Crystal	Symmetry	Functional	Result
InSBr	Pmmn	r2SCAN, averaged at 300 K	mean hole mass 1.03 mₑ
Li2BiCo3O8	R-3m	r2SCAN+U	net magnetic moment 0.00 μB/atom